DFT results

1. hexagonal InBNP (space group P-6m2), under 1 GPa pressure: PBE+D3(BJ) atomic volume 16.3 Å³/atom